- Sr2Au5Al (space group I4mm): r2SCAN absorption of a small sphere in water (400 to 700 nm) 21 μm²/μm³, absorption of a small sphere in water (700 to 1350 nm) 5.6 μm²/μm³
- Cu2AgAu4 (space group Pbam): r2SCAN electrons per atom (filled shells, Cu 3d) 9.8, band centre from the Fermi level (filled shells, Cu 3d) -2.43 eV, electrons per atom (filled shells, Ag 4d) 9.9, band centre from the Fermi level (filled shells, Ag 4d) -4.56 eV, electrons per atom (filled shells, Au 5d) 9.8, band centre from the Fermi level (filled shells, Au 5d) -4.36 eV
- SbSnTa6 (space group Pm-3), recoil-free γ-ray resonance absorption by antimony-121: r2SCAN isomer shift against InSb (Sb) 3.73 mm/s, quadrupole coupling (Sb) 0.00 mm/s
- Rb2K3AtO6 (space group C2/m): r2SCAN distance to the next valence band 0.00 eV